Calculations on Zr₂Nb₂C₃ [C2/m] with PET-OMAD-S (machine-learned potential) yield a formation energy of -0.82 eV/atom.
Calculations on a platinum-on-nickel substitution (PtNi) in WNi₄ [C2/m] (on 1 of 24 sublattice sites) with MACE-MPA-0 (machine-learned potential) yield a substitution energy E_sub of -0.29 eV.
Calculations on BaMgAuGa₂(100) [Imm2] (11.1 Å thick layer) with DFT-LDA yield a density of states within about 0.2 eV of the Fermi energy of 0.678 states/eV per atom.
Calculations on a neutral silver-on-copper antisite defect (AgCu) (next to 6 Ag and 6 Cu) in Ag₂Cu₃ [P4₂/m] (periodic cell with 30 atoms) with r²SCAN yield a density of states within about 0.4 eV of the Fermi energy of 0.270 states/eV per atom.